DFT results

Q: What does r2SCAN give for a (010) film of Mn3Fe2Co (about 8 Å thick (on the ordered crystal's own axes)) (remark: doubtful)?
A: The WF is 4.74 eV.

Task: estimate the PBEsol result for the (100) surface of BaFeRhP2 (space group I-4m2) (5.8 Å film).
Answer: WF 3.89 eV

Q: What does vdW-DF-cx give for a tetragonal SrPtZn(100) slab (space group No. 129) (10.8 Å thick layer)?
A: The WF is 3.16 eV.

Q: What does r2SCAN+SOC give for an orthorhombic ordered InP0.4Sb0.6(010) slab (space group No. 71) (8.7 Å thick layer)?
A: The WF is 4.63 eV.

Q: What does rVV10 give for a tetragonal IrRhGe4(110) slab (space group No. 141) (6.2 Å thick layer)?
A: The WF is 4.70 eV.

Q: What does PBEsol give for the (010) surface of Ta5W (space group Cmmm) (6.9 Å film)?
A: The WF is 4.87 eV.

Q: What does MS0 give for a nanosheet of tetragonal HfTe (space group No. 129) (2L)?
A: The WF is 3.46 eV.

Q: What does LDA give for a tetragonal LaCu2SnSb(110) slab (space group No. 129) (8.8 Å thick layer) (remark: doubtful: the cells may differ in a second way, such as a distortion that only some of them made, so their differences needn't come from the stated change)?
A: The WF is 4.07 eV.

Task: estimate the HSE06 result for an orthorhombic In2Sn5(100) slab (space group No. 71) (8.4 Å thick layer).
Answer: WF 4.04 eV

Task: estimate the PBEsol result for a trigonal Mg2Ag3In(11-20) slab (space group No. 164) (4.7 Å thick layer).
Answer: WF 4.01 eV

Q: What does r2SCAN give for a trigonal BaY2S3(10-10) slab (space group No. 164) (13.8 Å thick layer)?
A: The WF is 3.55 eV.

Q: What does PBEsol give for a tetragonal BaMnIrAs2(100) slab (space group No. 119) (5.9 Å thick layer) (remark: not the ground state)?
A: The WF is 3.24 eV.